Compound; Symmetry; Functional; Result
V₄AlGeC₂; P6̄m2, No. 187; PBEsol; "e-ph-limited resistivity at 300 K, minimised over current direction 11.80 μΩ-cm; electrical resistivity anisotropy ratio (max/min) 4.75; electron-phonon resistivity at 77 K in the Ziman approximation 1.30 μΩ-cm; phonon-limited (1/ρ)(dρ/dT) at T = 300 K 0.44 % per K; electron mean free time in the Drude model at 300 K 20.4 fs; unscreened plasma energy ħω_p calculated with the PBEsol functional 3.87 eV"
Pd₃Tl₂Se₂; R3̄m, No. 166; r2SCAN; e-ph-limited resistivity at 300 K, minimised over current direction 77.73 μΩ-cm